First-principles data

With optB86b-vdW, we obtain for Cd2MnICl5 (Cm) (remark: doubtful: it includes the strain energy of another functional's geometry) an energy of mixing from Cd2MnI6 and Cd2MnCl6 in the P-31m structure of 10.00 meV/atom.